DFT results

We ran DFT (r2SCAN) on hexagonal Y10Ga3Bi3 [No. 189] and found that its shear modulus G is 42.6 GPa, its E-modulus is 104 GPa, its Poisson's ratio is 0.22, its density ρ is 6.43 g/cc, its modulus of hydrostatic compression is 62.3 GPa and its A_U is 0.08. We ran DFT (r2SCAN) on gamma-lithium orthothiophosphate and found that its shear modulus G is 14.7 GPa, its E-modulus is 38.4 GPa, its Poisson's ratio is 0.31, its density ρ is 1.90 g/cc, its modulus of hydrostatic compression is 33.6 GPa and its A_U is 0.15. Experimentally, Li3PS4 (amorphous) has a Young's modulus of 17 GPa (75Li2S-25P2S5 glass, approximate, compression stress-strain curve). When triclinic BaAu2GeSeS3 [No. 1] is calculated with r²SCAN+rVV10, the shear modulus G is 11.7 GPa, the E-modulus is 31.6 GPa, the Poisson's ratio is 0.35, the density ρ is 6.37 g/cc, the modulus of hydrostatic compression is 34.4 GPa and the A_U is 1.9. We ran DFT (r2SCAN) on Ni13Al2 [P-1] and found that its shear modulus G is 96.4 GPa, its E-modulus is 250 GPa, its Poisson's ratio is 0.30, its density ρ is 8.39 g/cc, its modulus of hydrostatic compression is 203 GPa and its A_U is 1.1. When cation-ordered wurtzite Zn3WN4 is calculated with DFT (r2SCAN), the shear modulus G is 66.6 GPa, the E-modulus is 176 GPa, the Poisson's ratio is 0.32, the density ρ is 7.43 g/cc, the modulus of hydrostatic compression is 162 GPa and the A_U is 0.08. When Ho2Te3 [Fddd] is calculated with r²SCAN+rVV10, the shear modulus G is 24.9 GPa, the E-modulus is 61.0 GPa, the Poisson's ratio is 0.23, the density ρ is 7.00 g/cc, the modulus of hydrostatic compression is 37.1 GPa and the A_U is 0.31. When monoclinic C5H6AgNO3 [No. 14] is calculated with r²SCAN+rVV10, the shear modulus G is 7.7 GPa, the E-modulus is 20.3 GPa, the Poisson's ratio is 0.32, the density ρ is 2.69 g/cc, the modulus of hydrostatic compression is 15.9 GPa and the A_U is 3.7. We ran r²SCAN+rVV10 on anti-Ruddlesden-Popper Sr4Sb2O [I4/mmm] and found that its shear modulus G is 31.8 GPa, its E-modulus is 77.8 GPa, its Poisson's ratio is 0.22, its density ρ is 4.79 g/cc, its modulus of hydrostatic compression is 46.7 GPa and its A_U is 0.10. When Hf2BiP [P63/mmc] is calculated with DFT (r2SCAN), the shear modulus G is 69.6 GPa, the E-modulus is 175 GPa, the Poisson's ratio is 0.26, the density ρ is 11.7 g/cc, the modulus of hydrostatic compression is 120 GPa and the A_U is 0.61. When monoclinic LaAg2BiS4 [No. 10] is calculated with DFT (r2SCAN), the shear modulus G is 14.8 GPa, the E-modulus is 41.3 GPa, the Poisson's ratio is 0.39, the density ρ is 6.28 g/cc, the modulus of hydrostatic compression is 60.5 GPa and the A_U is 2.7. We ran DFT (r2SCAN) on tetragonal Fe4Rh [No. 87] and found that its shear modulus G is 77.2 GPa, its E-modulus is 204 GPa, its Poisson's ratio is 0.32, its density ρ is 8.75 g/cc, its modulus of hydrostatic compression is 192 GPa and its A_U is 0.60. When Mg4In5Ga [P4/mmm] is calculated with DFT (r2SCAN), the shear modulus G is 18.4 GPa, the E-modulus is 49.1 GPa, the Poisson's ratio is 0.33, the density ρ is 5.46 g/cc, the modulus of hydrostatic compression is 48.2 GPa and the A_U is 0.26.